Calculated properties

cubic rubidium cadmium bromide in Pm-3m was studied in PBEsol, where its shear modulus (Hill average) equals 12.40 GPa, its Young's modulus (Hill average) equals 32.63 GPa, its elastic constant C11 equals 54.64 GPa, its elastic constant C12 equals 16.87 GPa and its elastic constant C44 equals 9.30 GPa.
Within PBE, cubic CSiO4 in F-43m is found to have a shear modulus (Hill average) of 69.52 GPa, a Young's modulus (Hill average) of 184.6 GPa, an elastic constant C11 of 234.8 GPa, an elastic constant C12 of 150.8 GPa and an elastic constant C44 of 97.48 GPa.
Within PET-OMat-S (machine-learned potential), monoclinic MnPbS2 in C2/m is found to have a shear modulus (Hill average) of 27.05 GPa, a Young's modulus (Hill average) of 70.73 GPa, a highest zone-centre vibration of the computed cell of 255.4 cm⁻¹, a Poisson's ratio (Hill average) of 0.307, a longitudinal speed of sound in a polycrystal of 3.962 km/s and a transverse speed of sound in a polycrystal of 2.090 km/s.
rhombohedral In2Ga2AlN5 in R-3m was studied in MACE-MPA-0 (machine-learned potential), where its shear modulus (Hill average) equals 106.8 GPa, its Young's modulus (Hill average) equals 272.1 GPa, its elastic constant C11 equals 356.2 GPa, its elastic constant C12 equals 142.5 GPa, its elastic constant C13 equals 97.99 GPa and its elastic constant C33 equals 414.5 GPa.